Simulation summary

Y2SbTe (R-3m), neutral O interstitial, 28-atom cell, from the pure elements | LAK (remark: doubtful: it includes the strain energy of another functional's geometry) | formation enthalpy -3.97 eV